{"formula": "Σ5 (310)[001] symmetric tilt coincidence-site-lattice boundary in CsCl-type IrAl with Al occupying the Ir site", "case": "substituting on the most compressed Ir site, one antisite atom per 0.85 nm²", "xc": "r²SCAN", "remark": "not checked against measurements", "energy change on moving the solute from a substitutional site in bulk IrAl to the segregation site [eV]": -0.31}